Computed values

Within r2SCAN+U shifted to the HSE06 gap, MoYRa2O6 in Immm is found to have a refractive index for 589 nm light polarised parallel to the a-axis of 2.43, a refractive index for 589 nm light polarised parallel to the b-axis of 2.34 and a refractive index n in the crystallographic c direction at λ = 589 nm of 2.48.
Within DFT (r2SCAN), Pd2CuSn in Pmmn is found to have a small-sphere absorption in water over the 400–700 nm range of 27 μm²/μm³ and a small-sphere absorption in water over the 700–1350 nm range of 5.6 μm²/μm³.
Within DFT (r2SCAN), OsHo2Ge2 in C2/m is found to have a mean atomic volume of 20.2 Å3/atom.
Within DFT (r2SCAN), Cu2Hf3Ge3 in Cmcm is found to have an avg. Bader vol. (Hf) of 15.2 Å3, an avg. Bader vol. (Cu) of 13.9 Å3 and an avg. Bader vol. (Ge) of 19.1 Å3.
Within DFT (r2SCAN), W5Nb5Ta2 in C2/m is found to have a L* value of 79, a CIELAB a* (+ red, − green) of 1, a b* of 2 and a chroma C* of 2.
Within DFT (r2SCAN), Sn2Pd9La in P4/mmm is found to have a La 5d contribution to N(E_F) in states per eV per La atom of 0.22, a La 4f contribution to N(E_F) in states per eV per La atom of 0.029, a Pd 4d contribution to N(E_F) in states per eV per Pd atom of 0.097, a Sn 5s contribution to N(E_F) in states per eV per Sn atom of 0.020 and a Sn 5p contribution to N(E_F) in states per eV per Sn atom of 0.23.
nickel selenate (NiSeO4) in C2/c was studied in r2SCAN+U, where its mean atomic spin moment of nickel including its induced spin density equals 2 μ_B.
In2NbHf5 in I4/mmm was studied in DFT (r2SCAN), where its Re ε_r at 633 nm wavelength equals -0.07 and its ε_2 at 633 nm equals 25.